DFT results

HSE06-D3//r2SCAN+rVV10 run on TiCl₄ adsorbed on bare rutile-phase SnO₂(110), coverage 0.78 per nm², intact (remark: not checked against measurements; partly dissociated, with a bond stretched by over 18%; depends on the slab's thickness; at best metastable, as a reacted form is lower in r2SCAN+rVV10) finished: adsorption energy E_ads (negative = exothermic) = -2.27 eV